tetragonal RbPb2I5 [#140], biaxially strained by +1.5% in the (110) plane by PBE+D3(BJ) -> ΔE vs. the undeformed cell 1.724 meV per atom, mean biaxial stress (tension positive) 0.496 GPa
tetragonal Ru2PtAgAl [#107], keeping the Ru2PtCuAl lattice by PBEsol -> average nearest-neighbor distance 2.541 angstrom, mean distance d_avg of the 8 nearest atoms from the Ag site 2.671 angstrom
Ge15C [Amm2] by SevenNet-0 (machine-learned potential) -> enthalpy of formation 0.15 eV atom⁻¹
CoPdPt [I4mm], on the lattice of CoPdNi by PBE -> average nearest-neighbor distance 2.524 angstrom, mean distance d_avg of the 12 nearest atoms from the Pt site 2.630 angstrom
In4GaAl2As7 [R3m] by MACE-MPA-0 (machine-learned potential) -> enthalpy of formation -0.30 eV atom⁻¹
tetragonal InScN2 [#115] by PET-OMAD-S (machine-learned potential) -> shear modulus (VRH average) 43.14 GPa, aggregate Young's modulus Y (VRH) 117.1 GPa, second-order elastic constant C11 219.2 GPa, second-order elastic constant C12 75.52 GPa, second-order elastic constant C13 116.2 GPa, second-order elastic constant C33 173.9 GPa
trigonal Hf4Mo2BN [#164], at 8 GPa by PBE -> DOS near E_F (about ±0.2 eV) 0.849 states/eV per atom
As4Se4BrClI2, two-dimensional structure, +2.25% uniaxial strain along the shortest lattice vector by PBEsol -> in-plane transverse strain -1.364 %
cubic HgY [#221] by revPBE -> DOS near E_F (about ±0.2 eV) 1.045 states/eV per atom, mean Fermi speed 3.608 10⁵ m/s
cubic La6Rh4Co13 [#229] by PBE -> unit cell dimension a 9.194 angstrom
zinc-blende ZnS, +1.6% strain applied along the [001] axis by SCAN -> directionally averaged hole effective mass (harmonic mean) 0.392 m0; vs observed: unstrained ZnS (zincblende, F-43m): hole mass = 0.59 m_e (300 K)
orthorhombic Ag3CuIn4 [#25] by PBE -> calculated band-gap energy 0.00 eV
monoclinic ReMn2Cu3Al6 [#12] by LDA -> DOS near E_F (about ±0.4 eV) 0.566 states/eV per atom, spin polarization P close to the Fermi level -29.45 %, maximum site-projected spin moment 2.170 μB
CoClBr, two-dimensional structure by PBE -> maximum site-projected spin moment 2.444 μB, mean 2D Young's modulus 28.75 N/m
MnP-type FeAs [Pnma] by r2SCAN (remark: doubtful) -> DOS near E_F (about ±0.2 eV) 0.093 states/eV per atom
rhombohedral Mg2SnGeO6 [#146], biaxially strained by +1% in the (11-20) plane by rigid-ion Morse (force field) -> ΔE vs. the undeformed cell 2.386 meV per atom, mean biaxial stress (tension positive) 3.612 GPa